Simulation summary

We ran ωB97X-D3(BJ) on gaseous TeHI (name: hydridoiodotellurium) and found that its harmonic vibrational frequency of mode 1 of 3 (ascending order) is 236 cm^-1, its harmonic vibrational frequency of mode 2 of 3 (ascending order) is 640 cm^-1 and its harmonic vibrational frequency of mode 3 of 3 (ascending order) is 2202 cm^-1.
We ran DD-r²SCAN on Ta_{i} in baddeleyite-type HfO2 (total magnetization (μB): 1 for q = +4, 0 for q = +3) (remark: the spin is unsure; an unsure charge correction; such values missed their lab check) and found that its vertical emission energy for radiative electron capture at charge state +4 is 2.18 eV and its vertical absorption energy for exciting an electron from the defect at charge +3 to the conduction band is 3.79 eV.